r²SCAN predicts that TiGe2O6 [C2/c, no. 15] has a lattice thermal conductivity in r2SCAN at 300 K in the best direction of 4.86 W/(m K). r²SCAN predicts that ZnGa2GeN4 [Pmn21, no. 31] (temperature: 300) has a lattice thermal conductivity in r2SCAN at 300 K in the best direction of 98.01 W/(m K), a mean lattice thermal conductivity with one isotope of each element at 300 K by the Boltzmann equation in r2SCAN of 100.92 W/(m K), a share of the heat-carrying phonons' scattering that is by four-phonon collisions at 300 K by the Boltzmann equation in r2SCAN of 3.7 %, a free path beyond which half of the heat is carried at 300 K by the Boltzmann equation in r2SCAN of 584.4 nm, a lattice thermal conductivity along a at 300 K by the Boltzmann equation in r2SCAN of 89.18 W/(m K) and a lattice thermal conductivity along b at 300 K by the Boltzmann equation in r2SCAN of 90.49 W/(m K). r²SCAN predicts that BiAl(BO3)2 [C2, no. 5] has a lattice thermal conductivity in r2SCAN at 300 K in the best direction of 3.89 W/(m K). r²SCAN predicts that Ga2AlN3 [Imm2, no. 44] has a lattice thermal conductivity in r2SCAN at 300 K in the best direction of 149.77 W/(m K). r²SCAN predicts that CuPt-ordered Ga0.5Al0.5As [R3m, no. 160] has a lattice thermal conductivity in r2SCAN at 300 K in the best direction of 46.22 W/(m K). r²SCAN gives La2MgPdO6 [P21/c, no. 14] a lattice thermal conductivity in r2SCAN at 300 K in the best direction of 5.10 W/(m K). r²SCAN predicts that MgAl10O16 [R3m] has a lattice thermal conductivity in r2SCAN at 300 K in the best direction of 26.04 W/(m K). r²SCAN predicts that La2W2O9 [P-1] has a lattice thermal conductivity in r2SCAN at 300 K in the best direction of 2.23 W/(m K). r²SCAN gives monoclinic perovskite bismuth scandate a lattice thermal conductivity in r2SCAN at 300 K in the best direction of 2.90 W/(m K). r²SCAN predicts that Sr4Cu2O7 [P21/c, no. 14] has a lattice thermal conductivity in r2SCAN at 300 K in the best direction of 4.61 W/(m K). r²SCAN predicts that Y3ScO6 [Ia-3, no. 206] has a lattice thermal conductivity in r2SCAN at 300 K in the best direction of 8.89 W/(m K). r²SCAN predicts that ordered Ge0.75Si0.25O2 [P3221, no. 154] has a lattice thermal conductivity in r2SCAN at 300 K in the best direction of 8.70 W/(m K). r²SCAN predicts that Y4Zr3O12 [P-1, no. 2] has a lattice thermal conductivity in r2SCAN at 300 K in the best direction of 7.34 W/(m K). r²SCAN predicts that tricalcium uranate [R-3, no. 148] has a lattice thermal conductivity in r2SCAN at 300 K in the best direction of 6.32 W/(m K). r²SCAN gives La3GaO6 [Cmc21, no. 36] a lattice thermal conductivity in r2SCAN at 300 K in the best direction of 4.19 W/(m K). r²SCAN gives orthorhombic Y2TiO5 [Pnma] a lattice thermal conductivity in r2SCAN at 300 K in the best direction of 10.68 W/(m K). r²SCAN gives orthorhombic lanthanum scandate a lattice thermal conductivity in r2SCAN at 300 K in the best direction of 5.53 W/(m K). r²SCAN predicts that ordered Ga0.5Al0.5N [P3m1, no. 156] has a lattice thermal conductivity in r2SCAN at 300 K in the best direction of 212.93 W/(m K).